crystal & space group & functional & net magnetic moment μ [Bohr magnetons per atom] \\
\hline
monoclinic BaV4O9 & P2/c, #13 & r2SCAN+U & 0.0 \\